When a mercury-for-cadmium substitution (HgCd) (site 1 of 2) in Zn$_3$Cd$_2$MgO$_6$ (space group Pm, no. 6) (1 out of 4) is calculated with optB88-vdW (remark: doubtful: it includes the strain energy of another functional's geometry), the substitution energy is 1.80 eV. We ran revTPSS on a nitrogen-for-oxygen substitution (NO) (site 2 of 3) in WBaO$_4$ (space group P2$_1$/m, no. 11) (1 out of 16) (remark: doubtful: it includes the strain energy of another functional's geometry) and found that its substitution energy is 4.57 eV. We ran DFT (r2SCAN) on a rhodium-for-silicon substitution (RhSi) in ZrSiO$_4$ (space group I4$_1$/amd, no. 141) (1 out of 6) and found that its substitution energy is 9.67 eV. When a magnesium-for-zinc substitution (MgZn) in MoZnO$_4$ (space group P2/c, no. 13) (1 out of 8) is calculated with DFT (PBEsol), the substitution energy is -2.98 eV.